Simulation summary

| compound | case | theory | remark | log₁₀ of the forward rate constant k$_{f}$ (s⁻¹) at 200 °C | log₁₀ of the forward rate constant k$_{f}$ (s⁻¹) at 300 °C | log₁₀ of the forward rate constant k$_{f}$ (s⁻¹) at 400 °C |
|---|---|---|---|---|---|---|
| reaction AlI3* → AlI2* + I* on Al-terminated γ-TiAl(110) precovered with 4.4 N(CH3)2 per nm² | 1.37 nm² cell | harmonic transition-state theory on optB88-vdW//rev-vdW-DF2 | the same calculation in rev-vdW-DF2 missed its lab check on clean surfaces' barriers; the surface itself rearranges; the layer rearranges into a higher form than its reference, and a lower one may exist; the saddle has no imaginary mode on a rigid slab; may be too fast, as any rise to the separated fragments isn't counted | -0.4 | 1.8 | 3.3 |